## C diffusion along the symmetric tilt grain boundary of hcp Ru with boundary plane (11$\bar{2}$3) and tilt axis [1$\bar{1}$00]
DFT-PBEsol results
remark: the same calculation in r2SCAN missed its lab check
segregation energy from its most stable site in bulk Ru (negative if bound): -1.28 eV

## B diffusion along the coincident-site Ru(0001)/TiN(111) heterointerface (N-terminated TiN), periodic interface cell with 16:13 surface cells, 13.9° between the lattices, TiN strain 0.3% × 0.3%
DFT-r2SCAN results
remark: this method missed its lab check; an idealized interface
segregation energy from its most stable site in bulk Ru (negative if bound): -0.70 eV